Simulation summary

formula	symmetry	case	theory	remark	Zn 2p binding-energy shift from the defect-free crystal in the initial-state approximation (average of 3 atoms 3.1 Å from the defect center) [eV]	initial-state ΔE$_{B}$(Zn 2p), defective minus perfect crystal, for a single atom 3.4 Å from the defect centre (lower signed value of 2 site types there) [eV]	Zn 2p BE(defective) − BE(pristine), initial state only, 6-atom mean for the higher-valued of 2 kinds of site at 3.4 Å from the defect centre [eV]	initial-state Zn 2p BE shift vs. pristine bulk (one atom, 5.3 Å from defect center) [eV]
wurtzite ZnO	P63mc	Ir on Zn's site, charge +3	r2SCAN	such values missed their lab check, which had only other elements	1.64	1.14	1.56	1.83